Computed values

1. second transition structure for H2O2 oxidation of the Ga-P bond in water, Ga(OH)2(H2O)-PH2 cluster representing GaP, 2 further explicit waters, etchant at 1 mol/L, multistep oxidation; at this point: 2 H transfers: ωB97M-V/SMD//B3LYP-D4 Ga-P Wiberg bond order (bond to the leaving group) 0.76, partial charge on the central Ga from IAO population analysis 1.15 e, charge of the departing P atom in the intrinsic atomic orbital basis -0.01 e
2. third transition state (TS3) in the mechanism by which HF breaks the Ga–P bond of Ga(OH)2(H2O)-PH2 (a cluster representing GaP) in water, no further explicit waters, etchant at 1 mol/L, a path on which the metal first binds the new group; at this point: Ga-P breaks: ωB97M-V/SMD//B3LYP-D4 Ga-P Wiberg bond order (bond to the leaving group) 0.05, partial charge on the central Ga from IAO population analysis 1.43 e, charge of the departing P atom in the intrinsic atomic orbital basis 0.05 e